1. BONH2 [Pna21, No. 33]: DFT (r2SCAN) volume 6.2 Å3/atom
2. KMo2O4 [P1, No. 1]: hybrid DFT (HSE06) theoretical direct gap E_g^dir 0.99 eV, density 5.20 g/cm^3, E_compound − E_competing phases -11 meV/atom
3. Lu2PoS2 [Immm, No. 71]: hybrid DFT (HSE06) theoretical energy gap 2.05 eV
4. Cs5BiMo4O16 [C2/c, No. 15]: a symmetry test for polarity (on r2SCAN's structure) intrinsic coercive field 0 MV/cm
5. Mg2HgCdS4 [R3m], temperature: 300, mass of: Hg, mass: 112.4: Boltzmann equation in PET-MAD, on a structure that the potential relaxed and DFT didn't, with Hg's mass set to 112.4 κ_C/(κ_P + κ_C) at T = 300 K (MLIP-based phonon BTE, mass substitution on one element) 3.66 %, relative contribution of four-phonon processes to the scattering of heat-carrying modes at 300 K, from the Boltzmann transport equation with a machine-learned potential and one element's atomic mass modified 18.9 %, mean free path above which phonons carry half of the heat at 300 K (Boltzmann transport equation, machine-learned potential, altered mass for one element) 14.9 nm, a-axis lattice thermal conductivity at 300 K (BTE, machine-learned potential, atomic mass of one element modified) 5.29 W m⁻¹ K⁻¹, lattice thermal conductivity along the b axis at 300 K from the Boltzmann transport equation using a machine-learning potential with the atomic mass of one element changed 5.29 W m⁻¹ K⁻¹, lattice thermal conductivity along the c axis at 300 K (BTE, machine-learning potential) with the atomic mass of one element changed 1.32 W m⁻¹ K⁻¹
6. V2B2N2(BF4)F3 [P312, No. 149]: r2SCAN+U+rVV10 (remark: the magnetic order is undecided) largest local moment 2.30 Bohr magnetons, magnetization 0.19 T, energy of the lowest non-ferromagnetic order relative to the ferromagnetic state -90 meV per magnetic atom
7. Tl2BiInS4 [C2/m, No. 12]: r2SCAN, of the electrons alone, at long wavelengths birefringence 0.133, n 3.223
8. Y4Pt4O13 [Imm2], (101) surface: DFT (r2SCAN) (remark: may be polar) surface energy γ 1.64 J m-2